Relaxed structures from a DFT study of these cases:
- a 2-atom Sn cluster on bare C54-TiSi2(001)
- a single Sn adatom on bare C54-TiSi2(001)
- a 3-atom Sn cluster on bare C54-TiSi2(001)
- a 4-atom Sn cluster on bare C54-TiSi2(001)
- a 5-atom Sn cluster on bare C54-TiSi2(001)
- a 6-atom Sn cluster on bare C54-TiSi2(001)

They can include metastable forms and reference structures, such as a clean host or a free molecule. Learned potentials proposed many of the starting structures, and made any amorphous part.

A slab (Si64SnTi32), relaxed in r2SCAN+rVV10 with the first 48 atoms held:
97
Lattice="12.5473 0 0 -1.763 12.492 0 0 0 25" pbc="T T F"
Si 4.962 0.254 2
Ti 2.242 0.781 2
Si 12.07 1.307 2
Si 9.447 1.816 2
Ti 6.727 2.342 2
Si 4.008 2.869 2
Si 1.384 3.377 2
Ti 11.212 3.904 2
Si 8.493 4.43 2
Si 5.869 4.938 2
Ti 3.15 5.465 2
Si 0.43 5.992 2
Si 10.354 6.5 2
Ti 7.634 7.027 2
Si 4.915 7.553 2
Si 2.292 8.062 2
Ti -0.428 8.588 2
Si 9.4 9.115 2
Si 6.776 9.623 2
Ti 4.057 10.15 2
Si 1.338 10.676 2
Si -1.286 11.184 2
Ti 8.542 11.711 2
Si 5.822 12.238 2
Ti 0 0 4.127
Si 9.828 0.527 4.127
Si 7.204 1.035 4.127
Ti 4.485 1.562 4.127
Si 1.765 2.088 4.127
Si 11.689 2.596 4.127
Ti 8.97 3.123 4.127
Si 6.25 3.65 4.127
Si 3.627 4.158 4.127
Ti 0.907 4.684 4.127
Si 10.735 5.211 4.127
Si 8.111 5.719 4.127
Ti 5.392 6.246 4.127
Si 2.673 6.773 4.127
Si 0.049 7.281 4.127
Ti 9.877 7.807 4.127
Si 7.158 8.334 4.127
Si 4.534 8.842 4.127
Ti 1.814 9.369 4.127
Si -0.905 9.896 4.127
Si 9.019 10.404 4.127
Ti 6.299 10.93 4.127
Si 3.58 11.457 4.127
Si 0.956 11.965 4.127
Si 9.871 4.209 6.25
Ti 11.656 6.248 6.236
Ti 8.098 9.366 6.236
Si 9.883 11.406 6.25
Si 3.54 0.576 6.326
Si 0.907 1.045 6.251
Ti 10.758 1.561 6.342
Si 8.063 2.078 6.251
Si 5.429 2.548 6.327
Ti 2.703 3.125 6.277
Si -0.037 3.71 6.28
Ti 7.189 4.69 6.329
Si 4.495 5.17 6.275
Si 1.845 5.678 6.271
Si 8.926 6.825 6.286
Si 6.303 7.313 6.255
Si 0.903 8.302 6.255
Si 10.828 8.79 6.286
Si 5.361 9.937 6.272
Si 2.711 10.445 6.275
Ti 0.018 10.925 6.329
Si 7.244 11.905 6.28
Ti 4.503 12.491 6.277
Ti 3.603 7.807 6.355
Si 11.306 0.005 8.377
Ti 8.696 0.781 8.362
Ti 0.274 2.342 8.362
Si 10.211 3.118 8.377
Si 7.731 3.19 8.374
Ti 4.962 3.844 8.438
Si 2.083 4.387 8.399
Ti 9.346 5.533 8.389
Si 6.659 6.198 8.375
Si 4.141 6.291 8.398
Ti 1.438 6.988 8.388
Ti 5.77 8.627 8.388
Si 3.066 9.324 8.397
Si 0.549 9.418 8.375
Ti 10.41 10.082 8.389
Si 5.125 11.23 8.399
Ti 2.245 11.771 8.438
Si -0.524 12.425 8.374
Si 6.06 1.231 8.508
Si 2.909 1.892 8.508
Si -0.472 5.051 8.45
Si 11.262 7.416 8.459
Si 8.494 8.198 8.459
Si 7.682 10.562 8.452
Sn 4.484 1.561 10.536

A slab (Si64SnTi32), relaxed in r2SCAN+rVV10 with the first 48 atoms held:
97
Lattice="12.5473 0 0 -1.763 12.492 0 0 0 25" pbc="T T F"
Si 4.962 0.254 2
Ti 2.242 0.781 2
Si 12.07 1.307 2
Si 9.447 1.816 2
Ti 6.727 2.342 2
Si 4.008 2.869 2
Si 1.384 3.377 2
Ti 11.212 3.904 2
Si 8.493 4.43 2
Si 5.869 4.938 2
Ti 3.15 5.465 2
Si 0.43 5.992 2
Si 10.354 6.5 2
Ti 7.634 7.027 2
Si 4.915 7.553 2
Si 2.292 8.062 2
Ti -0.428 8.588 2
Si 9.4 9.115 2
Si 6.776 9.623 2
Ti 4.057 10.15 2
Si 1.338 10.676 2
Si -1.286 11.184 2
Ti 8.542 11.711 2
Si 5.822 12.238 2
Ti 0 0 4.127
Si 9.828 0.527 4.127
Si 7.204 1.035 4.127
Ti 4.485 1.562 4.127
Si 1.765 2.088 4.127
Si 11.689 2.596 4.127
Ti 8.97 3.123 4.127
Si 6.25 3.65 4.127
Si 3.627 4.158 4.127
Ti 0.907 4.684 4.127
Si 10.735 5.211 4.127
Si 8.111 5.719 4.127
Ti 5.392 6.246 4.127
Si 2.673 6.773 4.127
Si 0.049 7.281 4.127
Ti 9.877 7.807 4.127
Si 7.158 8.334 4.127
Si 4.534 8.842 4.127
Ti 1.814 9.369 4.127
Si -0.905 9.896 4.127
Si 9.019 10.404 4.127
Ti 6.299 10.93 4.127
Si 3.58 11.457 4.127
Si 0.956 11.965 4.127
Ti 2.693 3.119 6.235
Si 9.867 4.207 6.247
Ti 11.651 6.235 6.226
Si 0.894 8.277 6.249
Ti 8.108 9.376 6.236
Si 9.902 11.419 6.249
Ti 6.274 0.004 6.281
Si 3.559 0.556 6.299
Si 0.914 1.051 6.261
Ti 10.764 1.575 6.338
Si 8.065 2.068 6.253
Si 5.433 2.568 6.277
Si -0.037 3.704 6.288
Ti 7.173 4.7 6.348
Si 4.47 5.188 6.256
Si 1.849 5.665 6.278
Si 8.912 6.834 6.279
Si 6.296 7.344 6.267
Ti 3.593 7.799 6.325
Si 10.811 8.787 6.287
Si 5.344 9.945 6.32
Si 2.746 10.41 6.324
Ti 0.033 10.915 6.341
Si 7.271 11.914 6.277
Si 11.356 0.051 8.363
Ti 8.727 0.795 8.357
Si 5.809 1.34 8.399
Ti 0.375 2.384 8.38
Si 10.258 3.141 8.381
Si 7.738 3.18 8.384
Ti 5.015 3.889 8.397
Si 2.276 4.302 8.447
Si -0.528 5.032 8.442
Ti 9.317 5.534 8.377
Si 6.625 6.219 8.386
Si 4.085 6.314 8.356
Ti 1.357 6.91 8.384
Si 8.484 8.183 8.446
Ti 5.726 8.63 8.448
Si 2.885 9.123 8.441
Si 0.405 9.3 8.386
Ti 10.392 10.104 8.385
Ti 2.265 11.789 8.442
Si -0.447 12.442 8.376
Si 3.117 1.948 8.468
Si 11.214 7.4 8.453
Si 7.664 10.575 8.453
Si 5.21 11.387 8.508
Sn 3.994 10.241 10.485

A slab (Si64SnTi32), relaxed in RPBE with the first 48 atoms held:
97
Lattice="12.5473 0 0 -1.763 12.492 0 0 0 25" pbc="T T F"
Si 4.962 0.254 2
Ti 2.242 0.781 2
Si 12.07 1.307 2
Si 9.447 1.816 2
Ti 6.727 2.342 2
Si 4.008 2.869 2
Si 1.384 3.377 2
Ti 11.212 3.904 2
Si 8.493 4.43 2
Si 5.869 4.938 2
Ti 3.15 5.465 2
Si 0.43 5.992 2
Si 10.354 6.5 2
Ti 7.634 7.027 2
Si 4.915 7.553 2
Si 2.292 8.062 2
Ti -0.428 8.588 2
Si 9.4 9.115 2
Si 6.776 9.623 2
Ti 4.057 10.15 2
Si 1.338 10.676 2
Si -1.286 11.184 2
Ti 8.542 11.711 2
Si 5.822 12.238 2
Ti 0 0 4.127
Si 9.828 0.527 4.127
Si 7.204 1.035 4.127
Ti 4.485 1.562 4.127
Si 1.765 2.088 4.127
Si 11.689 2.596 4.127
Ti 8.97 3.123 4.127
Si 6.25 3.65 4.127
Si 3.627 4.158 4.127
Ti 0.907 4.684 4.127
Si 10.735 5.211 4.127
Si 8.111 5.719 4.127
Ti 5.392 6.246 4.127
Si 2.673 6.773 4.127
Si 0.049 7.281 4.127
Ti 9.877 7.807 4.127
Si 7.158 8.334 4.127
Si 4.534 8.842 4.127
Ti 1.814 9.369 4.127
Si -0.905 9.896 4.127
Si 9.019 10.404 4.127
Ti 6.299 10.93 4.127
Si 3.58 11.457 4.127
Si 0.956 11.965 4.127
Ti 6.269 0.002 6.317
Si 0.92 1.036 6.293
Si 8.05 2.087 6.293
Ti 2.702 3.12 6.316
Si -0.036 3.7 6.314
Si 9.881 4.194 6.291
Ti 7.188 4.692 6.343
Si 4.482 5.184 6.317
Si 1.849 5.683 6.315
Ti 11.659 6.248 6.28
Si 8.928 6.815 6.322
Si 6.312 7.303 6.301
Si 0.894 8.312 6.301
Si 10.826 8.8 6.321
Ti 8.096 9.367 6.28
Si 5.357 9.932 6.315
Si 2.725 10.431 6.317
Ti 0.019 10.923 6.343
Si 9.873 11.421 6.29
Si 7.242 11.914 6.314
Si 3.547 0.561 6.367
Ti 10.758 1.561 6.359
Si 5.423 2.561 6.368
Ti 3.603 7.807 6.364
Si 11.303 0.053 8.439
Ti 8.67 0.775 8.437
Ti 0.299 2.348 8.438
Si 10.214 3.07 8.439
Si 7.707 3.222 8.449
Si 6.657 6.146 8.447
Si 0.547 9.469 8.447
Si -0.501 12.393 8.448
Ti 4.968 3.865 8.528
Si 2.141 4.397 8.472
Si -0.474 5.028 8.511
Ti 9.347 5.517 8.47
Si 4.119 6.344 8.464
Ti 1.41 6.993 8.471
Si 11.23 7.454 8.509
Si 8.52 8.163 8.511
Ti 5.794 8.622 8.471
Si 3.086 9.27 8.463
Ti 10.406 10.098 8.47
Si 7.679 10.587 8.511
Si 5.065 11.218 8.473
Ti 2.238 11.749 8.528
Si 6.005 1.241 8.578
Si 2.966 1.881 8.576
Sn 4.483 1.562 10.703

A slab (Si64SnTi32), relaxed in PBEsol with the first 48 atoms held:
97
Lattice="12.5473 0 0 -1.763 12.492 0 0 0 25" pbc="T T F"
Si 4.962 0.254 2
Ti 2.242 0.781 2
Si 12.07 1.307 2
Si 9.447 1.816 2
Ti 6.727 2.342 2
Si 4.008 2.869 2
Si 1.384 3.377 2
Ti 11.212 3.904 2
Si 8.493 4.43 2
Si 5.869 4.938 2
Ti 3.15 5.465 2
Si 0.43 5.992 2
Si 10.354 6.5 2
Ti 7.634 7.027 2
Si 4.915 7.553 2
Si 2.292 8.062 2
Ti -0.428 8.588 2
Si 9.4 9.115 2
Si 6.776 9.623 2
Ti 4.057 10.15 2
Si 1.338 10.676 2
Si -1.286 11.184 2
Ti 8.542 11.711 2
Si 5.822 12.238 2
Ti 0 0 4.127
Si 9.828 0.527 4.127
Si 7.204 1.035 4.127
Ti 4.485 1.562 4.127
Si 1.765 2.088 4.127
Si 11.689 2.596 4.127
Ti 8.97 3.123 4.127
Si 6.25 3.65 4.127
Si 3.627 4.158 4.127
Ti 0.907 4.684 4.127
Si 10.735 5.211 4.127
Si 8.111 5.719 4.127
Ti 5.392 6.246 4.127
Si 2.673 6.773 4.127
Si 0.049 7.281 4.127
Ti 9.877 7.807 4.127
Si 7.158 8.334 4.127
Si 4.534 8.842 4.127
Ti 1.814 9.369 4.127
Si -0.905 9.896 4.127
Si 9.019 10.404 4.127
Ti 6.299 10.93 4.127
Si 3.58 11.457 4.127
Si 0.956 11.965 4.127
Si 0.904 1.04 6.246
Si 8.066 2.083 6.246
Si 9.869 4.202 6.245
Ti 11.658 6.25 6.245
Ti 8.095 9.365 6.245
Si 9.885 11.414 6.245
Si 3.56 0.561 6.319
Ti 10.758 1.561 6.326
Si 5.411 2.562 6.319
Ti 2.697 3.127 6.279
Si -0.028 3.699 6.268
Ti 7.19 4.689 6.311
Si 4.497 5.175 6.271
Si 1.838 5.693 6.266
Si 8.935 6.81 6.279
Si 6.3 7.304 6.253
Ti 3.603 7.807 6.331
Si 0.906 8.311 6.253
Si 10.819 8.805 6.279
Si 5.369 9.922 6.266
Si 2.709 10.44 6.271
Ti 0.017 10.926 6.311
Si 7.235 11.916 6.268
Ti 4.511 12.488 6.279
Ti 8.655 0.776 8.347
Ti 0.315 2.347 8.347
Si 11.293 0.053 8.354
Si 10.224 3.07 8.354
Si 7.712 3.218 8.368
Ti 4.947 3.861 8.438
Si 2.123 4.424 8.387
Si -0.461 5.004 8.421
Ti 9.364 5.511 8.386
Si 6.666 6.152 8.363
Si 4.115 6.334 8.377
Ti 1.399 7 8.379
Si 11.218 7.47 8.422
Si 8.537 8.145 8.422
Ti 5.807 8.615 8.379
Si 3.091 9.28 8.377
Si 0.54 9.464 8.363
Ti 10.39 10.104 8.386
Si 7.668 10.611 8.421
Si 5.085 11.19 8.387
Ti 2.26 11.754 8.438
Si -0.505 12.397 8.367
Si 6.005 1.27 8.46
Si 2.966 1.853 8.46
Sn 4.485 1.561 10.533

A slab (Si64Sn2Ti32), relaxed in r2SCAN+rVV10 with the first 48 atoms held:
98
Lattice="12.5473 0 0 -1.763 12.492 0 0 0 25" pbc="T T F"
Si 4.962 0.254 2
Ti 2.242 0.781 2
Si 12.07 1.307 2
Si 9.447 1.816 2
Ti 6.727 2.342 2
Si 4.008 2.869 2
Si 1.384 3.377 2
Ti 11.212 3.904 2
Si 8.493 4.43 2
Si 5.869 4.938 2
Ti 3.15 5.465 2
Si 0.43 5.992 2
Si 10.354 6.5 2
Ti 7.634 7.027 2
Si 4.915 7.553 2
Si 2.292 8.062 2
Ti -0.428 8.588 2
Si 9.4 9.115 2
Si 6.776 9.623 2
Ti 4.057 10.15 2
Si 1.338 10.676 2
Si -1.286 11.184 2
Ti 8.542 11.711 2
Si 5.822 12.238 2
Ti 0 0 4.127
Si 9.828 0.527 4.127
Si 7.204 1.035 4.127
Ti 4.485 1.562 4.127
Si 1.765 2.088 4.127
Si 11.689 2.596 4.127
Ti 8.97 3.123 4.127
Si 6.25 3.65 4.127
Si 3.627 4.158 4.127
Ti 0.907 4.684 4.127
Si 10.735 5.211 4.127
Si 8.111 5.719 4.127
Ti 5.392 6.246 4.127
Si 2.673 6.773 4.127
Si 0.049 7.281 4.127
Ti 9.877 7.807 4.127
Si 7.158 8.334 4.127
Si 4.534 8.842 4.127
Ti 1.814 9.369 4.127
Si -0.905 9.896 4.127
Si 9.019 10.404 4.127
Ti 6.299 10.93 4.127
Si 3.58 11.457 4.127
Si 0.956 11.965 4.127
Ti 11.658 6.242 6.234
Si 6.297 7.322 6.246
Ti 8.091 9.357 6.227
Si 3.546 0.573 6.33
Si 0.924 1.015 6.315
Ti 10.766 1.547 6.345
Si 8.076 2.073 6.252
Si 5.436 2.554 6.319
Ti 2.685 3.136 6.286
Si -0.026 3.688 6.301
Si 9.875 4.194 6.253
Ti 7.18 4.696 6.329
Si 4.477 5.196 6.272
Si 1.847 5.7 6.273
Si 8.923 6.818 6.284
Ti 3.588 7.827 6.343
Si 0.883 8.325 6.262
Si 10.825 8.792 6.278
Si 5.347 9.937 6.264
Si 2.721 10.462 6.271
Ti 0.034 10.913 6.288
Si 9.876 11.395 6.255
Si 7.245 11.902 6.271
Ti 4.521 12.487 6.265
Ti 8.687 0.765 8.353
Ti 0.354 2.358 8.415
Si 10.235 3.098 8.372
Si 7.734 3.175 8.397
Ti 5.057 3.93 8.403
Si 2.113 4.502 8.418
Ti 9.344 5.522 8.387
Si 6.656 6.223 8.364
Si 4.126 6.343 8.381
Ti 1.417 7.04 8.397
Si 11.249 7.428 8.434
Si 8.427 8.155 8.443
Ti 5.75 8.633 8.383
Si 3.042 9.345 8.394
Si 0.492 9.489 8.365
Ti 10.323 10.016 8.403
Si 7.673 10.557 8.433
Si 5.116 11.207 8.386
Ti 2.223 11.774 8.447
Si -0.587 12.127 8.418
Si 9.51 12.47 8.397
Si 6.051 1.199 8.461
Si -0.469 5.058 8.459
Si 3.053 2.19 8.564
Sn 1.922 0.827 10.586
Sn 4.757 1.819 10.621

A slab (Si64Sn2Ti32), relaxed in RPBE with the first 48 atoms held:
98
Lattice="12.5473 0 0 -1.763 12.492 0 0 0 25" pbc="T T F"
Si 4.962 0.254 2
Ti 2.242 0.781 2
Si 12.07 1.307 2
Si 9.447 1.816 2
Ti 6.727 2.342 2
Si 4.008 2.869 2
Si 1.384 3.377 2
Ti 11.212 3.904 2
Si 8.493 4.43 2
Si 5.869 4.938 2
Ti 3.15 5.465 2
Si 0.43 5.992 2
Si 10.354 6.5 2
Ti 7.634 7.027 2
Si 4.915 7.553 2
Si 2.292 8.062 2
Ti -0.428 8.588 2
Si 9.4 9.115 2
Si 6.776 9.623 2
Ti 4.057 10.15 2
Si 1.338 10.676 2
Si -1.286 11.184 2
Ti 8.542 11.711 2
Si 5.822 12.238 2
Ti 0 0 4.127
Si 9.828 0.527 4.127
Si 7.204 1.035 4.127
Ti 4.485 1.562 4.127
Si 1.765 2.088 4.127
Si 11.689 2.596 4.127
Ti 8.97 3.123 4.127
Si 6.25 3.65 4.127
Si 3.627 4.158 4.127
Ti 0.907 4.684 4.127
Si 10.735 5.211 4.127
Si 8.111 5.719 4.127
Ti 5.392 6.246 4.127
Si 2.673 6.773 4.127
Si 0.049 7.281 4.127
Ti 9.877 7.807 4.127
Si 7.158 8.334 4.127
Si 4.534 8.842 4.127
Ti 1.814 9.369 4.127
Si -0.905 9.896 4.127
Si 9.019 10.404 4.127
Ti 6.299 10.93 4.127
Si 3.58 11.457 4.127
Si 0.956 11.965 4.127
Si 8.063 2.083 6.291
Ti 2.687 3.128 6.332
Si -0.031 3.682 6.335
Si 9.884 4.184 6.292
Ti 7.177 4.695 6.347
Si 4.465 5.209 6.312
Si 1.845 5.704 6.317
Ti 11.66 6.244 6.276
Si 8.926 6.808 6.319
Si 6.306 7.312 6.29
Ti 3.589 7.825 6.348
Si 0.878 8.335 6.31
Si 10.825 8.801 6.314
Ti 8.091 9.358 6.269
Si 5.35 9.929 6.306
Si 2.733 10.446 6.314
Ti 0.035 10.919 6.313
Si 9.864 11.412 6.298
Si 7.246 11.913 6.306
Ti 4.521 12.489 6.301
Si 3.546 0.564 6.374
Si 0.932 1.014 6.356
Ti 10.765 1.549 6.362
Si 5.428 2.567 6.356
Ti 8.664 0.765 8.43
Si 10.231 3.054 8.435
Si 6.661 6.18 8.435
Si 4.109 6.394 8.447
Si 0.493 9.537 8.448
Si 11.294 0.042 8.468
Si 6.007 1.225 8.513
Ti 0.355 2.359 8.496
Si 7.71 3.211 8.466
Ti 5.038 3.941 8.486
Si 2.145 4.493 8.491
Si -0.472 5.034 8.518
Ti 9.34 5.501 8.469
Ti 1.397 7.04 8.484
Si 11.209 7.449 8.491
Si 8.466 8.12 8.494
Ti 5.775 8.629 8.47
Si 3.067 9.285 8.459
Ti 10.32 10.035 8.482
Si 7.673 10.594 8.486
Si 5.079 11.197 8.455
Ti 2.243 11.76 8.54
Si -0.538 12.102 8.5
Si 3.066 2.136 8.648
Sn 1.896 0.805 10.741
Sn 4.782 1.808 10.77

A slab (Si64Sn2Ti32), relaxed in PBEsol with the first 48 atoms held:
98
Lattice="12.5473 0 0 -1.763 12.492 0 0 0 25" pbc="T T F"
Si 4.962 0.254 2
Ti 2.242 0.781 2
Si 12.07 1.307 2
Si 9.447 1.816 2
Ti 6.727 2.342 2
Si 4.008 2.869 2
Si 1.384 3.377 2
Ti 11.212 3.904 2
Si 8.493 4.43 2
Si 5.869 4.938 2
Ti 3.15 5.465 2
Si 0.43 5.992 2
Si 10.354 6.5 2
Ti 7.634 7.027 2
Si 4.915 7.553 2
Si 2.292 8.062 2
Ti -0.428 8.588 2
Si 9.4 9.115 2
Si 6.776 9.623 2
Ti 4.057 10.15 2
Si 1.338 10.676 2
Si -1.286 11.184 2
Ti 8.542 11.711 2
Si 5.822 12.238 2
Ti 0 0 4.127
Si 9.828 0.527 4.127
Si 7.204 1.035 4.127
Ti 4.485 1.562 4.127
Si 1.765 2.088 4.127
Si 11.689 2.596 4.127
Ti 8.97 3.123 4.127
Si 6.25 3.65 4.127
Si 3.627 4.158 4.127
Ti 0.907 4.684 4.127
Si 10.735 5.211 4.127
Si 8.111 5.719 4.127
Ti 5.392 6.246 4.127
Si 2.673 6.773 4.127
Si 0.049 7.281 4.127
Ti 9.877 7.807 4.127
Si 7.158 8.334 4.127
Si 4.534 8.842 4.127
Ti 1.814 9.369 4.127
Si -0.905 9.896 4.127
Si 9.019 10.404 4.127
Ti 6.299 10.93 4.127
Si 3.58 11.457 4.127
Si 0.956 11.965 4.127
Si 8.079 2.076 6.247
Si 9.872 4.188 6.245
Ti 11.661 6.246 6.242
Si 6.294 7.313 6.245
Ti 8.089 9.356 6.238
Si 3.557 0.567 6.335
Si 0.917 1.017 6.307
Ti 10.764 1.549 6.327
Si 5.421 2.569 6.306
Ti 2.684 3.139 6.278
Si -0.021 3.676 6.287
Ti 7.181 4.694 6.314
Si 4.48 5.2 6.263
Si 1.833 5.711 6.272
Si 8.935 6.802 6.272
Ti 3.59 7.823 6.318
Si 0.89 8.33 6.264
Si 10.817 8.807 6.269
Si 5.361 9.922 6.261
Si 2.719 10.454 6.269
Ti 0.036 10.915 6.274
Si 9.874 11.41 6.253
Si 7.236 11.919 6.261
Ti 4.525 12.484 6.264
Ti 8.651 0.768 8.347
Si 11.283 0.044 8.387
Si 6.003 1.236 8.415
Ti 0.375 2.358 8.405
Si 10.242 3.054 8.351
Si 7.709 3.209 8.382
Ti 5.027 3.933 8.399
Si 2.148 4.492 8.402
Si -0.455 5.003 8.419
Ti 9.359 5.495 8.38
Si 6.667 6.178 8.352
Si 4.107 6.377 8.362
Ti 1.387 7.036 8.395
Si 11.187 7.482 8.397
Si 8.496 8.092 8.402
Ti 5.795 8.622 8.381
Si 3.075 9.295 8.374
Si 0.489 9.524 8.367
Ti 10.31 10.052 8.394
Si 7.665 10.623 8.395
Si 5.081 11.175 8.374
Si -0.545 12.104 8.402
Si 3.09 2.091 8.491
Ti 2.242 11.757 8.456
Sn 1.923 0.838 10.564
Sn 4.748 1.823 10.604

A slab (Si64Sn3Ti32), relaxed in r2SCAN+rVV10 with the first 48 atoms held:
99
Lattice="12.5473 0 0 -1.763 12.492 0 0 0 25" pbc="T T F"
Si 4.962 0.254 2
Ti 2.242 0.781 2
Si 12.07 1.307 2
Si 9.447 1.816 2
Ti 6.727 2.342 2
Si 4.008 2.869 2
Si 1.384 3.377 2
Ti 11.212 3.904 2
Si 8.493 4.43 2
Si 5.869 4.938 2
Ti 3.15 5.465 2
Si 0.43 5.992 2
Si 10.354 6.5 2
Ti 7.634 7.027 2
Si 4.915 7.553 2
Si 2.292 8.062 2
Ti -0.428 8.588 2
Si 9.4 9.115 2
Si 6.776 9.623 2
Ti 4.057 10.15 2
Si 1.338 10.676 2
Si -1.286 11.184 2
Ti 8.542 11.711 2
Si 5.822 12.238 2
Ti 0 0 4.127
Si 9.828 0.527 4.127
Si 7.204 1.035 4.127
Ti 4.485 1.562 4.127
Si 1.765 2.088 4.127
Si 11.689 2.596 4.127
Ti 8.97 3.123 4.127
Si 6.25 3.65 4.127
Si 3.627 4.158 4.127
Ti 0.907 4.684 4.127
Si 10.735 5.211 4.127
Si 8.111 5.719 4.127
Ti 5.392 6.246 4.127
Si 2.673 6.773 4.127
Si 0.049 7.281 4.127
Ti 9.877 7.807 4.127
Si 7.158 8.334 4.127
Si 4.534 8.842 4.127
Ti 1.814 9.369 4.127
Si -0.905 9.896 4.127
Si 9.019 10.404 4.127
Ti 6.299 10.93 4.127
Si 3.58 11.457 4.127
Si 0.956 11.965 4.127
Ti 6.291 0.005 6.236
Si 8.071 2.042 6.249
Si 6.291 7.321 6.238
Ti 8.066 9.371 6.23
Si 2.738 10.442 6.244
Si 3.558 0.557 6.254
Si 0.908 1.048 6.258
Ti 10.754 1.547 6.301
Si 5.429 2.545 6.273
Ti 2.692 3.13 6.29
Si -0.028 3.661 6.28
Si 9.883 4.15 6.259
Ti 7.168 4.67 6.331
Si 4.467 5.219 6.254
Si 1.818 5.717 6.326
Ti 11.662 6.244 6.345
Si 8.912 6.828 6.285
Ti 3.611 7.824 6.324
Si 0.872 8.306 6.314
Si 10.826 8.841 6.285
Si 5.368 9.945 6.282
Ti 0.044 10.923 6.34
Si 9.865 11.417 6.254
Si 7.258 11.916 6.282
Ti 5.076 3.903 8.348
Si 6.665 6.215 8.349
Si 11.294 0.099 8.357
Ti 8.598 0.714 8.401
Si 5.898 1.242 8.431
Si 3.286 1.806 8.36
Ti 0.426 2.35 8.402
Si 10.194 2.974 8.369
Si 7.692 3.126 8.381
Si 2.431 4.511 8.44
Ti 9.279 5.461 8.385
Si 4.164 6.351 8.381
Ti 5.788 8.624 8.379
Si 3.276 9.421 8.386
Si 0.823 9.562 8.42
Ti 10.366 10.141 8.424
Si 7.648 10.561 8.43
Ti 2.284 11.787 8.366
Si -0.47 12.409 8.366
Si -0.663 4.789 8.455
Ti 1.236 6.93 8.499
Si 10.902 7.518 8.456
Si 8.482 8.18 8.451
Si 4.985 11.329 8.457
Sn -0.505 8.796 10.52
Sn 0.934 4.344 10.572
Sn 11.074 6.041 10.844

A slab (Si64Sn3Ti32), relaxed in r2SCAN+rVV10 with the first 48 atoms held:
99
Lattice="12.5473 0 0 -1.763 12.492 0 0 0 25" pbc="T T F"
Si 4.962 0.254 2
Ti 2.242 0.781 2
Si 12.07 1.307 2
Si 9.447 1.816 2
Ti 6.727 2.342 2
Si 4.008 2.869 2
Si 1.384 3.377 2
Ti 11.212 3.904 2
Si 8.493 4.43 2
Si 5.869 4.938 2
Ti 3.15 5.465 2
Si 0.43 5.992 2
Si 10.354 6.5 2
Ti 7.634 7.027 2
Si 4.915 7.553 2
Si 2.292 8.062 2
Ti -0.428 8.588 2
Si 9.4 9.115 2
Si 6.776 9.623 2
Ti 4.057 10.15 2
Si 1.338 10.676 2
Si -1.286 11.184 2
Ti 8.542 11.711 2
Si 5.822 12.238 2
Ti 0 0 4.127
Si 9.828 0.527 4.127
Si 7.204 1.035 4.127
Ti 4.485 1.562 4.127
Si 1.765 2.088 4.127
Si 11.689 2.596 4.127
Ti 8.97 3.123 4.127
Si 6.25 3.65 4.127
Si 3.627 4.158 4.127
Ti 0.907 4.684 4.127
Si 10.735 5.211 4.127
Si 8.111 5.719 4.127
Ti 5.392 6.246 4.127
Si 2.673 6.773 4.127
Si 0.049 7.281 4.127
Ti 9.877 7.807 4.127
Si 7.158 8.334 4.127
Si 4.534 8.842 4.127
Ti 1.814 9.369 4.127
Si -0.905 9.896 4.127
Si 9.019 10.404 4.127
Ti 6.299 10.93 4.127
Si 3.58 11.457 4.127
Si 0.956 11.965 4.127
Si 8.044 2.093 6.247
Ti 2.699 3.112 6.236
Si 4.471 5.171 6.249
Si 0.892 8.309 6.242
Ti 6.258 0.016 6.261
Si 3.544 0.555 6.297
Si 0.922 1.049 6.256
Ti 10.761 1.579 6.316
Si 5.426 2.575 6.277
Si -0.024 3.673 6.266
Si 9.859 4.206 6.251
Ti 7.163 4.684 6.283
Si 1.849 5.657 6.266
Ti 11.658 6.228 6.257
Si 8.919 6.815 6.285
Si 6.307 7.295 6.271
Ti 3.598 7.792 6.319
Si 10.784 8.8 6.315
Ti 8.103 9.368 6.332
Si 5.36 9.96 6.325
Si 2.746 10.422 6.304
Ti 0.04 10.925 6.326
Si 9.905 11.426 6.27
Si 7.249 11.947 6.264
Ti 8.678 0.835 8.346
Si 4.128 6.306 8.344
Ti 1.428 6.958 8.348
Si 11.277 0.076 8.355
Si 5.822 1.339 8.384
Ti 0.374 2.353 8.391
Si 10.25 3.11 8.373
Si 7.724 3.264 8.352
Ti 4.978 3.867 8.411
Si 2.25 4.327 8.426
Si -0.356 4.919 8.368
Ti 9.387 5.539 8.396
Si 6.651 6.091 8.365
Si 11.371 7.529 8.417
Ti 5.679 8.582 8.432
Si 2.948 9.156 8.425
Si 0.514 9.388 8.373
Ti 10.327 10.075 8.448
Ti 2.256 11.772 8.429
Si -0.493 12.408 8.369
Si 3.093 1.919 8.456
Si 7.697 10.772 8.506
Si 5.166 11.418 8.47
Si 8.206 7.993 8.565
Sn 4.061 10.229 10.506
Sn 9.903 7.69 10.571
Sn 7.479 9.497 10.828
